compound	symmetry	functional	result
N3ThV	P1, #1	r2SCAN	average net Bader charge per Th atom 2.52 e; average net Bader charge per V atom 1.99 e; average net Bader charge per N atom -1.50 e
NaP2S6Sb	P2_1, #4	r2SCAN	average net Bader charge per Na atom 0.89 e; average net Bader charge per Sb atom 1.32 e; average net Bader charge per P atom 1.39 e; average net Bader charge per S atom -0.83 e
BiY3	P4_2/n, #86	r2SCAN+rVV10	average net Bader charge per Y atom 0.75 e; average net Bader charge per Bi atom -2.21 e
Ca3Rh4Sn4	I-43m, #217	r2SCAN	average net Bader charge per Ca atom 1.42 e; average net Bader charge per Rh atom -0.98 e; average net Bader charge per Sn atom -0.08 e
Cu2PtZn4	I4/mmm, #139	r2SCAN	average net Bader charge per Pt atom -1.08 e; average net Bader charge per Cu atom -0.07 e; average net Bader charge per Zn atom 0.30 e
ZrFe2P2	P-3m1	r2SCAN	average net Bader charge per Zr atom 1.74 e; average net Bader charge per Fe atom 0.38 e; average net Bader charge per P atom -1.25 e
C28H18N4O2	P-1	r2SCAN+rVV10	average net Bader charge per C atom 0.22 e; average net Bader charge per H atom 0.07 e; average net Bader charge per O atom -1.16 e; average net Bader charge per N atom -1.26 e
AgCl6HPb2	P2_1/c, #14	r2SCAN+rVV10	average net Bader charge per Ag atom 0.64 e; average net Bader charge per Pb atom 1.36 e; average net Bader charge per H atom 0.40 e; average net Bader charge per Cl atom -0.63 e